According to HSE06@PBE, As2 Ga5 P2 Sb1 in No. 8 ((001) biaxial strain, ε = +1%) has a calculated E<sub>gap</sub> of 1.2 eV. At the PBEsol level, ordered AlP<sub>0.375</sub>As<sub>0.625</sub> in No. 6 (uniaxially strained by -3.6% along [001]) shows a reciprocal of the direction-averaged inverse hole effective mass of 0.281 m₀, a ΔE vs. the undeformed cell of 11.64 meV/atom and an axial stress under uniaxial loading (tensile positive) of -4.639 GPa. According to PET-MAD-S 1.6 (machine-learned potential), titanium carbide (TiC) in No. 194 has a formation energy of -0.8 eV per atom. Experiment gives TiC (Fm-3m) a formation enthalpy of -183.7 kJ/mol (298 K, composition close to stoichiometric). At the HSE06@PBE level, gallium nitride (GaN) in No. 194 (at 10 GPa) shows a calculated E<sub>gap</sub> of 3.1 eV. Experimentally, GaN (hexagonal) at ambient pressure has a band gap of 3.51 eV (direct, extrapolated to 0 K). At the LDA level, Ge1 N8 Si2 Sn3 in No. 6 ((100) biaxial strain, ε = +1.5%) shows a conduction-band effective mass of 0.26 m₀. At the PBEsol level, Ag1 Fe1 O4 Pd2 in No. 12 shows a total magnetic moment per atom of 0.2 μB/atom. At the PBEsol level, Co1 Sn4 Th1 in No. 63 (with the lattice vectors of ThCoGa<sub>4</sub>) shows a density of states within about 0.4 eV of the Fermi energy of 0.495 states/eV per atom. According to PBE+D3(BJ), As6 Ga7 P1 in No. 160 ((0001) in-plane biaxial strain of -3.6%, no out-of-plane cell relaxation) has a conduction-band effective mass of 0.06 m₀. According to PBEsol, W3Re in Immm (+3% uniaxial strain along [001]) (remark: without LO-TO splitting) has a top zone-centre optical mode of 199 cm⁻¹. According to PBE, In1 Nb6 Sn1 in No. 200 has a density of states within about 0.2 eV of the Fermi energy of 1.465 states/eV per atom. At the optB88-vdW level, WVC2 in Pmm2 shows an average volume per atom of 10 A^3/atom. According to GFN1-xTB (tight binding), Mo1 Nb1 S4 in No. 187 ((0001) in-plane biaxial strain of +3%, no out-of-plane cell relaxation) has a N(E<sub>F</sub>) of 1.089 states/eV per atom, a ΔE vs. the undeformed cell of 15.91 meV/atom and a mean in-plane normal stress in the tension-positive convention of 4.602 GPa.